Crystal & Symmetry & System & Functional & Remark & Result \\
\hline
Pb2CdO2I2 & - & 2D sheet & DFT-HSE06 & - & electron affinity χ 2.8 eV \\
Y4SbBi3 & P2/c, monoclinic & As substitutional on Bi (As_Bi) (site 3 of 3), 1 in every 12 substituted & DFT-r2SCAN & doubtful & DOS within ~0.4 eV of E_F 0.113 states/eV per atom \\
Ti5Se4 & I4/m & Pb substituting for Ti (7-fold site), 1 in 15 & PBEsol+DMFT & - & largest screened d-shell local moment in the paramagnetic phase 0.334 Bohr magnetons; largest equal-time local magnetic moment of any d shell 1.667 Bohr magnetons \\
Cs2NbCl4I2 & I4/mmm, tetragonal & (100)-oriented surface, film 3.9 angstroms in thickness & DFT-PBEsol & - & vacuum work function 4.1 eV \\
Heusler TiFe2Al & - & (110)-oriented surface, film 6.1 angstroms in thickness & DFT-PBEsol & - & vacuum work function 4.7 eV \\
WMo3C4 & Pmn21, orthorhombic & (100)-oriented surface, film 7.2 angstroms in thickness & HISS & doubtful: the k-mesh, or the interpolation on it, may be too coarse & DOS within ~0.2 eV of E_F 0.227 states/eV per atom \\
ZrP & R3m, rhombohedral & Sb substitutional on P (Sb_P) (site 2 of 2), 1 in every 14 substituted & PET-OMAD-S (machine-learned potential) & - & substitution energy 2.6 eV \\
Sc3Zr & Pmmn & - & MACE-MPA-0 (machine-learned potential) & - & isotropic shear modulus μ (Hill approximation) 40.41 GPa; Young's modulus E in the Hill approximation 96.23 GPa; Poisson's ratio (Hill) 0.191; longitudinal wave speed c_L in a polycrystal 5.132 km/s; transverse elastic wave velocity in the polycrystal 3.172 km/s; Θ_D (elastic) 364.3 K \\
6R-TaSe2 & R3m & - & DFT-PBEsol & - & DOS within ~0.4 eV of E_F 0.549 states/eV per atom \\
Ir4Rh & C2/m, monoclinic & Pt substitutional on Rh (Pt_Rh), 1 in every 6 substituted & DFT-PBEsol & - & substitution energy 0.3 eV \\
Ni5SnSe2 & Fmmm, orthorhombic & - & rev-vdW-DF2 & - & volume per atom 15 Å³/atom \\
La6In2N & Fm-3m, cubic & (111)-oriented surface, film 5.8 angstroms in thickness & r2SCAN+SOC & - & DOS within ~0.2 eV of E_F 1.325 states/eV per atom \\
MgNiSi & I4/mmm & neutral Si-on-Mg antisite, 30-atom cell, from the pure elements & SevenNet-l3i5 (machine-learned potential) & - & formation energy 0.4 eV \\
Fe2Pd7 & Fmmm, orthorhombic & - & HSEsol & - & magnetic moment 1.0 μB per atom \\
Pt2AgSn4 & R-3m, rhombohedral & neutral O interstitial (O_i), 28-atom supercell & DFT-PBEsol & - & largest host-atom relaxation distance 0.257 angstrom \\
InSnBi & - & (100) slab, ~9 Å thick, outermost In replaced by Tl & vdW-DF & - & vacuum work function 3.8 eV \\